First-principles data

hexagonal MoIr (space group P-6m2) | PBE | electronic density of states near the Fermi level (within about 0.2 eV): 0.796 states/eV per atom | Fermi-surface average of vF: 5.622 10⁵ m/s | ΔE (vs. P-3m1 phase): -309.4 meV atom⁻¹
tetragonal RbI3 (space group I4/mmm) | PBEsol (remark: doubtful) | electronic density of states near the Fermi level (within about 0.2 eV): 0.746 states/eV per atom
P2TeSe (space group R-3m) | PBE | electronic density of states near the Fermi level (within about 0.2 eV): 0.469 states/eV per atom
tetragonal Ti2AgAl (space group P4/mmm), keeping the Ti2RuAl lattice | LDA | electronic density of states near the Fermi level (within about 0.2 eV): 1.189 states/eV per atom | Fermi-surface average of vF: 1.736 10⁵ m/s
merenskyite (PdTe2), pressure: 8 GPa | TPSS | electronic density of states near the Fermi level (within about 0.2 eV): 0.448 states/eV per atom | Fermi-surface average of vF: 7.176 10⁵ m/s
Mn6IrNiN2 (space group P4/mmm), at 10 GPa | LDA | electronic density of states near the Fermi level (within about 0.2 eV): 1.101 states/eV per atom
orthorhombic W6Ag (space group Fmmm), -0.8% biaxial strain parallel to (100) | PBEsol | electronic density of states near the Fermi level (within about 0.2 eV): 0.509 states/eV per atom | average of the two in-plane principal stresses (tension taken as positive): -3.213 GPa
trigonal SiC (space group P3m1), pressure: 1 GPa | LDA | electronic density of states near the Fermi level (within about 0.2 eV): 0.197 states/eV per atom